Computed values

PBE+D3(BJ) gives Li3Mg2 (space group C2/m) (remark: doubtful: it includes the strain energy of another functional's geometry) a formation enthalpy of -0.03 eV per atom.
RPBE gives tetragonal Ti4CN (space group I-4m2, tetragonal) a calculated energy band gap of 0.00 eV.